Computed values

LiMnBr4 (space group P21/c, no. 14) / HSE06 / computed energy band gap 1.08 eV
LuFeNiH6 (space group F-43m, no. 216) / r2SCAN / computed energy band gap 0.30 eV
LiBa2AgH6 (space group P4/mmm, no. 123) / HSE06 / computed energy band gap 1.43 eV
Ba3Br4Cl4 (space group C2/m, no. 12) / HSE06 / computed energy band gap 3.13 eV
Li3CrO4 (lithium chromate(V)) (space group Pmn21, no. 31) / HSE06 / computed energy band gap 2.39 eV
Pb2IF3 (space group P4/nmm, no. 129) / r2SCAN+rVV10 / computed energy band gap 2.75 eV
Ba3AsI3 perovskite / HSE06 / computed energy band gap 1.36 eV
Sr2CuAsF2 (space group P63/mmc, no. 194) / HSE06 / computed energy band gap 1.14 eV